Simulation summary

At the GGA-PBE level, ε-TiH2 [I4/mmm] shows a magnetization M of 0.00 μ_B/atom.
At the r²SCAN+rVV10 level, cubic FrCs$_3$Cl$_4$ [Pm$\bar{3}$m, cubic] shows a magnetization M of 0.00 μ_B/atom.
At the GGA-PBE level, LiB [P63/mmc] shows a magnetization M of 0.00 μ_B/atom.
According to r²SCAN+rVV10, hexagonal RbTi(CO$_3$)$_2$ [P6$_3$/mmc, hexagonal] has a magnetization M of 0.00 μ_B/atom.